Computed values

formula; symmetry; system; method; remark; result; expt.
MgMnCr4Se8; F-43m; -; r2SCAN; -; largest spin moment on one atom 4.378 μB; -
MgLaRhSi2; I-4m2; -; LDA; -; calculated band gap 0.00 eV; -
Y2ScN3(010) surface; Immm; 9.5 Å thick; HSE06; -; "mean distance to the nearest neighbour 2.278 Å; distance between the film's outermost nuclei 7.134 Å; shortest distance between two atoms 2.176 Å"; -
Sc3Ni7B2; C2/m; neutral vacancy on the scandium sublattice (16-fold site), periodic cell with 36 atoms; r2SCAN; -; density of states within about 0.4 eV of the Fermi level 0.504 states/eV per atom; -
YC2; C2/m; neutral C vacancy (next to 2 C), 24-atom cell, Y-rich; LDA; doubtful: it includes the strain energy of another functional's geometry; formation energy 1.33 eV; -
Ni8Te(001) surface; I4/mmm; 3.6 Å thick; PBEsol; -; "density of states within about 0.2 eV of the Fermi level 1.541 states/eV per atom; spin polarisation near the Fermi level -65.43 %; largest spin moment on one atom 0.587 μB"; -
Ca2Zn2As3; P-1; In substituting for Zn (site 1 of 2), 1 in 8; r2SCAN; -; "lattice constant a 4.174 Å; lattice constant b 8.067 Å; lattice constant c 9.834 Å; mean distance from the doped site to its 4 nearest neighbours 2.648 Å; change in volume per atom 2.282 %"; -
KNaLi2S2; P4mm; neutral vacancy on the lithium sublattice, periodic cell with 24 atoms; r2SCAN; -; "mean outward shift of the defect site's first shell of neighbours 0.090 Å; largest shift of a host atom 0.287 Å"; -
WFePt2(100) surface; I4/mmm; 3.8 Å thick; PBEsol; -; surface energy 2.68 J/m²; -
B2 PdAl; Pm-3m; substitutional tantalum on the palladium site, 1/16 substitution; r2SCAN; -; "lattice constant a 3.064 Å; mean distance from the doped site to its 8 nearest neighbours 2.695 Å; change in volume per atom 1.190 %"; -
Pt3Se4Te2; Cm; freestanding sheet, 1 ML; HSE06+D3(BJ); -; calculated band gap 1.47 eV; -
CoSn; -; thin film exposing the (10-10) face, thickness ~10 Å, Si replacing the outermost Sn atoms; r2SCAN; doubtful: the cell isn't fully relaxed; work function 4.59 eV; -
yttrium orthoscandate (YScO3); R-3; (10-11)-oriented surface, 4.5 Å thick; r2SCAN; -; electron affinity 1.01 eV; -
PdNb2Te6; C2/m; freestanding sheet, 2 monolayers; HSE06+D3(BJ); -; calculated band gap 0.00 eV; -
Ta4AlGe; I422; neutral vacancy on the tantalum sublattice, periodic cell with 24 atoms; r2SCAN; -; density of states within about 0.4 eV of the Fermi level 0.538 states/eV per atom; -
magnesium telluride (MgTe); Imm2; neutral helium at an interstitial site, (110) biaxial strain ε = +0.5%, 32-atom cell, Mg-rich limit; PBEsol; -; formation energy 0.30 eV; -
TeAsCl; P63mc; freestanding sheet, 2 monolayers; HSE06+D3(BJ); doubtful; ionization potential 7.54 eV; -
GdBiO3; Cm; -; PBEsol; -; volume 16.9 Å³ per atom; -
B-type Sc2O3; C2/m; Cr substituting for Sc (site 3 of 3), 1 in 12; HSE06; -; "calculated widest gap near the Fermi level 4.620 eV; calculated gap between filled and empty levels 4.620 eV; net spin moment of the cell 3 μB; largest spin moment on one atom 2.591 μB"; undoped Sc2O3 (Ia-3): band gap = 5.7 eV
NbVS5; P21/m; substitutional tungsten on the vanadium site, 1/4 substitution; PBEsol+DMFT; -; "largest lasting moment of a d shell in the paramagnet 1.115 μB; largest instantaneous moment of a d shell 2.061 μB"; -
InSbTe4(010) surface; C2/m; 8.6 Å thick; r2SCAN; doubtful: it includes the strain energy of another functional's geometry; surface energy 0.24 J/m²; -
Ta3Nb5C4; P3m1; substitutional scandium on the tantalum site (site 1 of 3), 1/12 substitution; HSE06; -; density of states within about 0.4 eV of the Fermi level 0.258 states/eV per atom; -
IrCo2Ga(110) surface; F-43m; 6.2 Å thick; PBEsol; -; "density of states within about 0.2 eV of the Fermi level 1.368 states/eV per atom; spin polarisation near the Fermi level -68.11 %; largest spin moment on one atom 1.919 μB"; -
L12 VRh3; -; substitutional sodium on the vanadium site, 1/8 substitution; PBEsol; -; substitution energy 2.89 eV; -